Calculated properties

otherwise hydrogen-terminated Si(110) surface, band of the symmetric Si-H stretch of SiH2 bonded to Cl and Si (one mode per cell) at the reacting site after the step SiH2Cl2(g) → SiH2Cl* + Cl* (at two bonded surface atoms (bare Si and bare Si)), lateral cell size 1.3 nm²; DFT (PBEsol) (remark: the product may have lower forms); harmonic frequency ω: 2137 cm-1